DFT results

Q: What does PET-OMAD-S (machine-learned potential) give for ordered Sn0.25Si0.25Ge0.5 (P3m1) (17% unlike-species pairs, P3m1 ordering)?
A: The formation energy per atom is 0.07 eV atom⁻¹.

Task: estimate the DFT-r2SCAN result for Mg2HfSiO6 (Cc) (remark: doubtful: it includes the strain energy of another functional's geometry).
Answer: formation energy per atom -3.24 eV atom⁻¹

Task: estimate the rev-vdW-DF2 result for ordered W0.25Mo0.75S2 (Pmm2) (remark: doubtful: it includes the strain energy of another functional's geometry).
Answer: formation energy per atom -1.03 eV atom⁻¹

Q: What does DFT-PBE give for CoCu (I41/amd)?
A: The formation energy per atom is 0.15 eV atom⁻¹.

Task: estimate the DFT-PBE result for CuAu-I-type GaAs0.5Sb0.5.
Answer: formation energy per atom -0.22 eV atom⁻¹

Task: estimate the optB88-vdW result for MoSnS4 (P-6m2).
Answer: formation energy per atom -0.53 eV atom⁻¹

Q: What does DFT (LDA) give for ordered W0.75Mo0.25O3 (Cm) (remark: doubtful: it includes the strain energy of another functional's geometry)?
A: The formation energy per atom is -2.43 eV atom⁻¹.

Task: estimate the DFT-r2SCAN result for Mg4As2O9 (P-3c1) (remark: doubtful: it includes the strain energy of another functional's geometry).
Answer: formation energy per atom -2.26 eV atom⁻¹

Q: What does DFT-PBE give for Cs5AgSe3 (P-62m)?
A: The formation energy per atom is -0.87 eV atom⁻¹.

Q: What does DFT (LDA) give for TiNbO4 (I-4m2) (remark: doubtful: it includes the strain energy of another functional's geometry)?
A: The formation energy per atom is -3.13 eV atom⁻¹.

Q: What does DFT-PBEsol give for SrZrIn3Sn3 (P4mm) (remark: doubtful: it includes the strain energy of another functional's geometry)?
A: The formation energy per atom is -0.30 eV atom⁻¹.

Task: estimate the DFT-PBE result for In3AlGa2Sb6 (P31m).
Answer: formation energy per atom -0.11 eV atom⁻¹